First-principles data

At the r2SCAN level, substitutional lead on the iron site (Pb_Fe) in iron trifluoride (FeF₃) (space group I4₁/amd, no. 141) (on 1 of 8 sublattice sites) (remark: doubtful: two programs disagree under PBEsol) shows a substitution energy of 2.2 eV.

At the MS-PBEl level, substitutional bromine on the tellurium site (Br_Te) in Hf₅Te₄ (space group I4/m, no. 87) (on 1 of 12 sublattice sites) (remark: doubtful: it includes the strain energy of another functional's geometry) shows a substitution energy of 1.1 eV.

According to PBEsol, substitutional hafnium on the tantalum site (Hf_Ta) in CsB₂TaO₆ (space group Pmn2₁, no. 31) (on 1 of 4 sublattice sites) has a substitution energy of 1.3 eV.

At the r2SCAN-L level, substitutional iridium on the tin site (Ir_Sn) in 1T-tin(IV) selenide (space group P-3m1, no. 164) (on 1 of 9 sublattice sites) (remark: doubtful: it includes the strain energy of another functional's geometry) shows a substitution energy of 0.2 eV.

At the LAK level, substitutional tellurium on the phosphorus site (Te_P) (next to 3 Nb and 3 Ta) in TaNbMoP₃ (space group P3m1, no. 156) (on 1 of 12 sublattice sites) (remark: doubtful: it includes the strain energy of another functional's geometry) shows a substitution energy of 2.7 eV.

According to HSE06, substitutional indium on the zinc site (In_Zn) in CaZnHf₂N₄ (space group Cmcm, no. 63) (on 1 of 4 sublattice sites) (remark: doubtful: it includes the strain energy of another functional's geometry) has a substitution energy of 2.7 eV.

At the PBEsol level, Al substituting for Ge (next to 4 Ge and 4 Hf) in HfAgGe2 (space group P4/nmm) (1 in 16) shows a substitution energy of 0.1 eV.

At the SevenNet-l3i5 (machine-learned potential) level, substitutional carbon on the nitrogen site (C_N) (site 2 of 2) in Hf₄InN₃ (space group P6₃/mmc, no. 194) (on 1 of 18 sublattice sites) shows a substitution energy of 1.2 eV.

According to r2SCAN, substitutional cobalt on the platinum site (Co_Pt) in MgTiIrPt (space group I-4m2, no. 119) (on 1 of 8 sublattice sites) has a substitution energy of 1.7 eV.

According to r2SCAN, substitutional indium on the germanium site (In_Ge) in La₂GeMoO₈ (space group I-4, no. 82) (on 1 of 5 sublattice sites) has a substitution energy of 2.9 eV.

According to r2SCAN, substitutional barium on the niobium site (Ba_Nb) in niobium(II) oxide (NbO) (space group Pm-3m, no. 221) (on 1 of 12 sublattice sites) has a substitution energy of 3.7 eV.

At the PET-OMat-S (machine-learned potential) level, Ta substituting for Ga in zinc-blende GaAs (space group F-43m) (1 in 16) shows a substitution energy of 2.2 eV.

According to MS0, substitutional tin on the bismuth site (Sn_Bi) (site 3 of 4) in Bi₄Sb₂S₂Te₇ (space group P1, no. 1) (on 1 of 8 sublattice sites) (remark: doubtful: it includes the strain energy of another functional's geometry) has a substitution energy of 0.2 eV.

At the r2SCAN level, Ca substituting for Sr (site 2 of 2) in Sr5Cu2O8 (space group I4/mmm) (1 in 15) shows a substitution energy of -0.2 eV.

At the PBEsol level, substitutional platinum on the nickel site (Pt_Ni) in Nb₄NiInC₂ (space group P-6m2, no. 187) (on 1 of 4 sublattice sites) shows a substitution energy of -1.0 eV.

At the BEEF-vdW level, substitutional scandium on the titanium site (Sc_Ti) in TiFe₄In (space group F-43m, no. 216) (on 1 of 4 sublattice sites) (remark: doubtful: it includes the strain energy of another functional's geometry) shows a substitution energy of 0.0 eV.

At the HSE06 level, As substituting for Te in a sheet of Hf2S3Te (1 in 6) (remark: doubtful: it includes the strain energy of another functional's geometry) shows a substitution energy of 1.3 eV.

According to r2SCAN+rVV10, substitutional arsenic on the tellurium site (As_Te) (site 2 of 4) in ordered W₀.₅Mo₀.₅STe (space group Pm, no. 6) (on 1 of 8 sublattice sites) has a substitution energy of 0.7 eV.

At the r2SCAN+D3(BJ)-ATM level, K substituting for La in BaLaAl2O6 (space group Fm-3m) (1 in 4) shows a substitution energy of 8.6 eV.

At the PBEsol level, substitutional platinum on the boron site (Pt_B) in cubic boron monoarsenide (on 1 of 27 sublattice sites) (remark: doubtful) shows a substitution energy of 2.2 eV.

According to AM05, substitutional cobalt on the zinc site (Co_Zn) in chalcopyrite zinc silicon diphosphide (on 1 of 8 sublattice sites) (remark: doubtful: it includes the strain energy of another functional's geometry) has a substitution energy of 1.1 eV.

According to HSE06, substitutional calcium on the magnesium site (Ca_Mg) in ordered Mg₀.₅Zn₁.₅Ga (space group Immm, no. 71) (on 1 of 6 sublattice sites) has a substitution energy of -1.0 eV.

According to r2SCAN+SOC, substitutional silver on the palladium site (Ag_Pd) in Ca₂PtPdSn₄ (space group Amm2, no. 38) (on 1 of 4 sublattice sites) (remark: doubtful: it includes the strain energy of another functional's geometry) has a substitution energy of 1.4 eV.

According to LDA, B substituting for Ga (site 2 of 2) in Ga3AlP2Sb2 (space group Cmm2) (1 in 12) (remark: doubtful: it includes the strain energy of another functional's geometry) has a substitution energy of 1.4 eV.